InGaZnO4 (R3m) with Re on 11.1% of the Zn sites (1.4×10²¹ cm⁻³), crystal with Ga and Zn in separate layers, periodic array of neutral dopants, at the undoped r2SCAN lattice, site symmetry 1, no spin-orbit coupling; r²SCAN (remark: not checked against measurements; another form is close in energy, and other methods may prefer it); calculated mean energy of the lowest majority-spin impurity band in the gap above the valence band edge: 1.09 eV; calculated lower edge of the lowest majority-spin in-gap impurity band relative to the VBM: 1.07 eV; calculated top of the lowest majority-spin impurity band in the gap above the valence band edge: 1.10 eV; filling fraction of the lowest in-gap impurity band in the majority spin channel: 100 %; Re character of the lowest majority spin in-gap impurity band: 70 %; projection onto Re's neighbours of the lowest-lying spin-majority in-gap impurity band: 16 %
Mn-doped 4H-SiC (P6₃mc, 3.0×10²¹ cm⁻³, 6.25% of C sites substituted), periodic array of neutral dopants, site beside 4 Si (hexagonal), at the undoped r2SCAN lattice, site symmetry m, no spin-orbit coupling; TASK on r2SCAN geometries (remark: not checked against measurements; another form is close in energy, and other methods may prefer it); calculated mean energy of the lowest majority-spin impurity band in the gap above the valence band edge: 0.23 eV; calculated lower edge of the lowest majority-spin in-gap impurity band relative to the VBM: -0.03 eV; calculated top of the lowest majority-spin impurity band in the gap above the valence band edge: 0.54 eV; filling fraction of the lowest in-gap impurity band in the majority spin channel: 100 %; Mn character of the lowest majority spin in-gap impurity band: 64 %; projection onto Mn's neighbours of the lowest-lying spin-majority in-gap impurity band: 12 %